Computed values

Pd2CuSn4 (space group R-3m, no. 166), ε_biax = +3% in the (11-20) plane | PET-MAD-S 1.6 (machine-learned potential) | strain energy 9.694 meV per atom | average in-plane stress (σxx + σyy)/2 (tensile > 0) 2.430 GPa
Ta6Mo (space group I4/mmm), -4.5% biaxial strain in the (110) plane | EAM (force field) | strain energy 81.40 meV per atom | average in-plane stress (σxx + σyy)/2 (tensile > 0) -17.77 GPa
NbO (space group Pm-3m), +1.5% uniaxial strain along [111] | PET-OMAD-S (machine-learned potential) | strain energy 1.873 meV per atom | uniaxial stress σ (positive in tension) 3.342 GPa
Zr5Si4 (space group R-3m, no. 166), ε_biax = +2.25% in the (0001) plane | PET-OMAD-S (machine-learned potential) | strain energy 3.833 meV per atom | average in-plane stress (σxx + σyy)/2 (tensile > 0) 1.254 GPa